Calculated properties

Within SevenNet-l3i5 (machine-learned potential), Ru2IrNiSi8 (space group R3m, #160) (remark: without LO-TO splitting) is found to have a top optical phonon of 366 cm-1.

Within SCAN, ordered Ba0.5Ca0.5FeO3 (space group P4/mmm, #123) (ferromagnetic configuration) is found to have a net moment of 0.77 μB/atom.